## Mo3Al [Pm-3n], dissolved In, rich limits set by the pure elements or spontaneous vacancies, ignoring other compounds
optB86b-vdW on r²SCAN geometries results
remark: the same calculation in r2SCAN missed its lab check; this route is in doubt
equilibrium activation energy Q for diffusion via Mo vacancies in the Mo-rich limit, measured from its lowest-energy site: 7.18 eV
activation energy for Mo-vacancy-mediated diffusion at equilibrium under Al-rich conditions, referenced to the most stable site: 5.66 eV